First-principles data

Formula  Case  Method  Remark  Result
gaseous Mo(CH2CHCHCH2)3  10 Pa in N₂ diluent (100 Pa)  unimolecular rate theory on ωB97M-V//PBE0-D3(BJ)  this method missed its lab check on main-group rates; the fastest channel needs a change of spin, so may be far slower; unsure, as CCSD(T) disagrees; a ground state's spin is unsure  lg(k_upper / s⁻¹) at 100 °C, one-step unimolecular decomposition, sum over channels 0.1; lg(k_upper / s⁻¹) at 200 °C, one-step unimolecular decomposition, sum over channels 4.3; lg(k_upper / s⁻¹) at 300 °C, one-step unimolecular decomposition, sum over channels 6.0; lg(k_upper / s⁻¹) at 400 °C, one-step unimolecular decomposition, sum over channels 6.5; temperature at which the upper bound on the total single-step unimolecular decomposition rate constant reaches 0.01 s⁻¹ 65 °C
gaseous CHCNH2  10 Pa in 100 Pa of N2  unimolecular rate theory on ωB97M-V//PBE0-D3(BJ)  this method missed its lab check on main-group rates; faster routes may be missing  lg(k_upper / s⁻¹) at 100 °C, one-step unimolecular decomposition, sum over channels -34.3; lg(k_upper / s⁻¹) at 200 °C, one-step unimolecular decomposition, sum over channels -24.0; lg(k_upper / s⁻¹) at 300 °C, one-step unimolecular decomposition, sum over channels -17.4; lg(k_upper / s⁻¹) at 400 °C, one-step unimolecular decomposition, sum over channels -12.8
gaseous Ru(dmbd)(CO)3  10 Pa in 100 Pa of N2, dmbd: 2,3-dimethylbutadiene  unimolecular rate theory on PBE0-D3(BJ)  the same calculation in ωB97M-V missed its lab check on main-group rates  lg(k_upper / s⁻¹) at 100 °C, one-step unimolecular decomposition, sum over channels -6.7; lg(k_upper / s⁻¹) at 200 °C, one-step unimolecular decomposition, sum over channels -1.4; lg(k_upper / s⁻¹) at 300 °C, one-step unimolecular decomposition, sum over channels 2.1; lg(k_upper / s⁻¹) at 400 °C, one-step unimolecular decomposition, sum over channels 4.5; temperature at which the upper bound on the total single-step unimolecular decomposition rate constant reaches 0.01 s⁻¹ 185 °C
gaseous Mo(C6H6)(CO)3  10 Pa in N₂ diluent (100 Pa)  unimolecular rate theory on ωB97M(2)//PBE0-D3(BJ)  the same calculation in ωB97M-V missed its lab check on main-group rates  lg(k_upper / s⁻¹) at 100 °C, one-step unimolecular decomposition, sum over channels -11.8; lg(k_upper / s⁻¹) at 200 °C, one-step unimolecular decomposition, sum over channels -5.4; lg(k_upper / s⁻¹) at 300 °C, one-step unimolecular decomposition, sum over channels -1.3; lg(k_upper / s⁻¹) at 400 °C, one-step unimolecular decomposition, sum over channels 1.6; temperature at which the upper bound on the total single-step unimolecular decomposition rate constant reaches 0.01 s⁻¹ 280 °C
gaseous CH3C(O)NCH2  10 Pa in N₂ diluent (100 Pa)  unimolecular rate theory on CCSD(T)//PBE0-D3(BJ)  the same calculation in ωB97M-V missed its lab check on main-group rates; faster routes may be missing  lg(k_upper / s⁻¹) at 100 °C, one-step unimolecular decomposition, sum over channels -23.0; lg(k_upper / s⁻¹) at 200 °C, one-step unimolecular decomposition, sum over channels -14.1; lg(k_upper / s⁻¹) at 300 °C, one-step unimolecular decomposition, sum over channels -8.4; lg(k_upper / s⁻¹) at 400 °C, one-step unimolecular decomposition, sum over channels -4.6; temperature at which the upper bound on the total single-step unimolecular decomposition rate constant reaches 0.01 s⁻¹ 495 °C
gaseous Al(iPr-amd)Cl2  10 Pa in 100 Pa of N2, iPr-amd: N,N'-diisopropylacetamidinate  unimolecular rate theory on CCSD(T)//PBE0-D3(BJ)  the same calculation in ωB97M-V missed its lab check on main-group rates  lg(k_upper / s⁻¹) at 100 °C, one-step unimolecular decomposition, sum over channels -22.4; lg(k_upper / s⁻¹) at 200 °C, one-step unimolecular decomposition, sum over channels -13.8; lg(k_upper / s⁻¹) at 300 °C, one-step unimolecular decomposition, sum over channels -7.8; lg(k_upper / s⁻¹) at 400 °C, one-step unimolecular decomposition, sum over channels -3.6; temperature at which the upper bound on the total single-step unimolecular decomposition rate constant reaches 0.01 s⁻¹ 450 °C
gaseous Al(N(CH3)2)2(MeCp)  10 Pa in N₂ diluent (100 Pa)  unimolecular rate theory on PBE0-D3(BJ)  the same calculation in ωB97M-V missed its lab check on main-group rates  lg(k_upper / s⁻¹) at 100 °C, one-step unimolecular decomposition, sum over channels -11.3; lg(k_upper / s⁻¹) at 200 °C, one-step unimolecular decomposition, sum over channels -5.7; lg(k_upper / s⁻¹) at 300 °C, one-step unimolecular decomposition, sum over channels -1.5; lg(k_upper / s⁻¹) at 400 °C, one-step unimolecular decomposition, sum over channels 1.5; temperature at which the upper bound on the total single-step unimolecular decomposition rate constant reaches 0.01 s⁻¹ 285 °C
gaseous Al(EtCp)Cl2  10 Pa in N₂ diluent (100 Pa)  unimolecular rate theory on PBE0-D3(BJ)  the same calculation in ωB97M-V missed its lab check on main-group rates  lg(k_upper / s⁻¹) at 100 °C, one-step unimolecular decomposition, sum over channels -13.5; lg(k_upper / s⁻¹) at 200 °C, one-step unimolecular decomposition, sum over channels -7.8; lg(k_upper / s⁻¹) at 300 °C, one-step unimolecular decomposition, sum over channels -4.1; lg(k_upper / s⁻¹) at 400 °C, one-step unimolecular decomposition, sum over channels -1.5; temperature at which the upper bound on the total single-step unimolecular decomposition rate constant reaches 0.01 s⁻¹ 380 °C
gaseous Rh(hfac)(CO)2  10 Pa in 100 Pa of N2, hfac: hexafluoroacetylacetonate  unimolecular rate theory on ωB97M-V//PBE0-D3(BJ)  this method missed its lab check on main-group rates  lg(k_upper / s⁻¹) at 100 °C, one-step unimolecular decomposition, sum over channels -9.6; lg(k_upper / s⁻¹) at 200 °C, one-step unimolecular decomposition, sum over channels -3.6; lg(k_upper / s⁻¹) at 300 °C, one-step unimolecular decomposition, sum over channels 0.2; lg(k_upper / s⁻¹) at 400 °C, one-step unimolecular decomposition, sum over channels 2.9; temperature at which the upper bound on the total single-step unimolecular decomposition rate constant reaches 0.01 s⁻¹ 240 °C
gaseous MoI3  10 Pa in N₂ diluent (100 Pa)  unimolecular rate theory on r2SCAN-D4//PBE0-D3(BJ)  the same calculation in ωB97M-V missed its lab check on main-group rates  lg(k_upper / s⁻¹) at 100 °C, one-step unimolecular decomposition, sum over channels -21.9; lg(k_upper / s⁻¹) at 200 °C, one-step unimolecular decomposition, sum over channels -14.8; lg(k_upper / s⁻¹) at 300 °C, one-step unimolecular decomposition, sum over channels -10.2; lg(k_upper / s⁻¹) at 400 °C, one-step unimolecular decomposition, sum over channels -7.1; temperature at which the upper bound on the total single-step unimolecular decomposition rate constant reaches 0.01 s⁻¹ 680 °C
gaseous SiBr3I  10 Pa in N₂ diluent (100 Pa)  unimolecular rate theory on CCSD(T)//PBE0-D3(BJ)  the same calculation in ωB97M-V missed its lab check on main-group rates  lg(k_upper / s⁻¹) at 100 °C, one-step unimolecular decomposition, sum over channels -23.6; lg(k_upper / s⁻¹) at 200 °C, one-step unimolecular decomposition, sum over channels -15.6; lg(k_upper / s⁻¹) at 300 °C, one-step unimolecular decomposition, sum over channels -10.5; lg(k_upper / s⁻¹) at 400 °C, one-step unimolecular decomposition, sum over channels -7.1; temperature at which the upper bound on the total single-step unimolecular decomposition rate constant reaches 0.01 s⁻¹ 645 °C
gaseous NbH3Cp2  10 Pa in N₂ diluent (100 Pa)  unimolecular rate theory on ωB97M(2)//PBE0-D3(BJ)  the same calculation in ωB97M-V missed its lab check on main-group rates; the fastest channel needs a change of spin, so may be far slower  lg(k_upper / s⁻¹) at 100 °C, one-step unimolecular decomposition, sum over channels 3.7; lg(k_upper / s⁻¹) at 200 °C, one-step unimolecular decomposition, sum over channels 5.7; lg(k_upper / s⁻¹) at 300 °C, one-step unimolecular decomposition, sum over channels 6.4; lg(k_upper / s⁻¹) at 400 °C, one-step unimolecular decomposition, sum over channels 6.7
gaseous MoO2F2  10 Pa in N₂ diluent (100 Pa)  unimolecular rate theory on PBE0-D3(BJ)  the same calculation in ωB97M-V missed its lab check on main-group rates  lg(k_upper / s⁻¹) at 100 °C, one-step unimolecular decomposition, sum over channels -57.9; lg(k_upper / s⁻¹) at 200 °C, one-step unimolecular decomposition, sum over channels -42.2; lg(k_upper / s⁻¹) at 300 °C, one-step unimolecular decomposition, sum over channels -32.2; lg(k_upper / s⁻¹) at 400 °C, one-step unimolecular decomposition, sum over channels -25.2
gaseous SiF2I2  10 Pa in N₂ diluent (100 Pa)  unimolecular rate theory on PBE0-D3(BJ)  the same calculation in ωB97M-V missed its lab check on main-group rates  lg(k_upper / s⁻¹) at 100 °C, one-step unimolecular decomposition, sum over channels -25.8; lg(k_upper / s⁻¹) at 200 °C, one-step unimolecular decomposition, sum over channels -17.4; lg(k_upper / s⁻¹) at 300 °C, one-step unimolecular decomposition, sum over channels -12.0; lg(k_upper / s⁻¹) at 400 °C, one-step unimolecular decomposition, sum over channels -8.3; temperature at which the upper bound on the total single-step unimolecular decomposition rate constant reaches 0.01 s⁻¹ 705 °C
gaseous MoO2I2  10 Pa in N₂ diluent (100 Pa)  unimolecular rate theory on r2SCAN-D4//PBE0-D3(BJ)  the same calculation in ωB97M-V missed its lab check on main-group rates  lg(k_upper / s⁻¹) at 100 °C, one-step unimolecular decomposition, sum over channels -24.7; lg(k_upper / s⁻¹) at 200 °C, one-step unimolecular decomposition, sum over channels -16.6; lg(k_upper / s⁻¹) at 300 °C, one-step unimolecular decomposition, sum over channels -11.4; lg(k_upper / s⁻¹) at 400 °C, one-step unimolecular decomposition, sum over channels -7.8; temperature at which the upper bound on the total single-step unimolecular decomposition rate constant reaches 0.01 s⁻¹ 685 °C
gaseous Ir(CH2CHCHCH2)Cp  10 Pa in N₂ diluent (100 Pa)  unimolecular rate theory on ωB97M(2)//PBE0-D3(BJ)  the same calculation in ωB97M-V missed its lab check on main-group rates; the fastest channel needs a change of spin, so may be far slower  lg(k_upper / s⁻¹) at 100 °C, one-step unimolecular decomposition, sum over channels -40.8; lg(k_upper / s⁻¹) at 200 °C, one-step unimolecular decomposition, sum over channels -28.5; lg(k_upper / s⁻¹) at 300 °C, one-step unimolecular decomposition, sum over channels -20.4; lg(k_upper / s⁻¹) at 400 °C, one-step unimolecular decomposition, sum over channels -14.8
gaseous RhH(CO)4  10 Pa in N₂ diluent (100 Pa)  unimolecular rate theory on PBE0-D3(BJ)  the same calculation in ωB97M-V missed its lab check on main-group rates  lg(k_upper / s⁻¹) at 100 °C, one-step unimolecular decomposition, sum over channels 3.7; lg(k_upper / s⁻¹) at 200 °C, one-step unimolecular decomposition, sum over channels 5.2; lg(k_upper / s⁻¹) at 300 °C, one-step unimolecular decomposition, sum over channels 5.9; lg(k_upper / s⁻¹) at 400 °C, one-step unimolecular decomposition, sum over channels 6.3
gaseous CH3CH(CH3)CHC(CH3)CH3  10 Pa in 100 Pa of N2  unimolecular rate theory on ωB97M(2)//PBE0-D3(BJ)  the same calculation in ωB97M-V missed its lab check on main-group rates; faster routes may be missing  lg(k_upper / s⁻¹) at 100 °C, one-step unimolecular decomposition, sum over channels -24.2; lg(k_upper / s⁻¹) at 200 °C, one-step unimolecular decomposition, sum over channels -15.0; lg(k_upper / s⁻¹) at 300 °C, one-step unimolecular decomposition, sum over channels -9.0; lg(k_upper / s⁻¹) at 400 °C, one-step unimolecular decomposition, sum over channels -4.7; temperature at which the upper bound on the total single-step unimolecular decomposition rate constant reaches 0.01 s⁻¹ 485 °C
gaseous cyclo[C(CH3)(SiH3)CHCHCHCH]  10 Pa in 100 Pa of N2  unimolecular rate theory on PBE0-D3(BJ)  the same calculation in ωB97M-V missed its lab check on main-group rates; faster routes may be missing  lg(k_upper / s⁻¹) at 100 °C, one-step unimolecular decomposition, sum over channels -17.3; lg(k_upper / s⁻¹) at 200 °C, one-step unimolecular decomposition, sum over channels -9.6; lg(k_upper / s⁻¹) at 300 °C, one-step unimolecular decomposition, sum over channels -4.6; lg(k_upper / s⁻¹) at 400 °C, one-step unimolecular decomposition, sum over channels -1.1; temperature at which the upper bound on the total single-step unimolecular decomposition rate constant reaches 0.01 s⁻¹ 370 °C
gaseous CH3CHCHCCH  10 Pa in 100 Pa of N2  unimolecular rate theory on r2SCAN-D4//PBE0-D3(BJ)  the same calculation in ωB97M-V missed its lab check on main-group rates; faster routes may be missing  lg(k_upper / s⁻¹) at 100 °C, one-step unimolecular decomposition, sum over channels -28.1; lg(k_upper / s⁻¹) at 200 °C, one-step unimolecular decomposition, sum over channels -18.7; lg(k_upper / s⁻¹) at 300 °C, one-step unimolecular decomposition, sum over channels -12.5; lg(k_upper / s⁻¹) at 400 °C, one-step unimolecular decomposition, sum over channels -8.1; temperature at which the upper bound on the total single-step unimolecular decomposition rate constant reaches 0.01 s⁻¹ 615 °C
gaseous CH3CH2C(O)CHCHCCH  10 Pa in N₂ diluent (100 Pa)  unimolecular rate theory on r2SCAN-D4//PBE0-D3(BJ)  the same calculation in ωB97M-V missed its lab check on main-group rates; faster routes may be missing  lg(k_upper / s⁻¹) at 100 °C, one-step unimolecular decomposition, sum over channels -17.9; lg(k_upper / s⁻¹) at 200 °C, one-step unimolecular decomposition, sum over channels -9.7; lg(k_upper / s⁻¹) at 300 °C, one-step unimolecular decomposition, sum over channels -4.4; lg(k_upper / s⁻¹) at 400 °C, one-step unimolecular decomposition, sum over channels -0.7; temperature at which the upper bound on the total single-step unimolecular decomposition rate constant reaches 0.01 s⁻¹ 360 °C
gaseous PtF5  10 Pa in N₂ diluent (100 Pa)  unimolecular rate theory on PBE0-D3(BJ)  the same calculation in ωB97M-V missed its lab check on main-group rates; spin-orbit coupling is treated only roughly  lg(k_upper / s⁻¹) at 100 °C, one-step unimolecular decomposition, sum over channels -2.7; lg(k_upper / s⁻¹) at 200 °C, one-step unimolecular decomposition, sum over channels 0.4; lg(k_upper / s⁻¹) at 300 °C, one-step unimolecular decomposition, sum over channels 2.3; lg(k_upper / s⁻¹) at 400 °C, one-step unimolecular decomposition, sum over channels 3.5; temperature at which the upper bound on the total single-step unimolecular decomposition rate constant reaches 0.01 s⁻¹ 120 °C
gaseous TiF3  10 Pa in N₂ diluent (100 Pa)  unimolecular rate theory on PBE0-D3(BJ)  the same calculation in ωB97M-V missed its lab check on main-group rates  lg(k_upper / s⁻¹) at 100 °C, one-step unimolecular decomposition, sum over channels -69.2; lg(k_upper / s⁻¹) at 200 °C, one-step unimolecular decomposition, sum over channels -51.7; lg(k_upper / s⁻¹) at 300 °C, one-step unimolecular decomposition, sum over channels -40.4; lg(k_upper / s⁻¹) at 400 °C, one-step unimolecular decomposition, sum over channels -32.5
gaseous WOF2  10 Pa in N₂ diluent (100 Pa)  unimolecular rate theory on r2SCAN-D4//PBE0-D3(BJ)  the same calculation in ωB97M-V missed its lab check on main-group rates; the fastest channel needs a change of spin, so may be far slower  lg(k_upper / s⁻¹) at 100 °C, one-step unimolecular decomposition, sum over channels -67.4; lg(k_upper / s⁻¹) at 200 °C, one-step unimolecular decomposition, sum over channels -50.4; lg(k_upper / s⁻¹) at 300 °C, one-step unimolecular decomposition, sum over channels -39.3; lg(k_upper / s⁻¹) at 400 °C, one-step unimolecular decomposition, sum over channels -31.6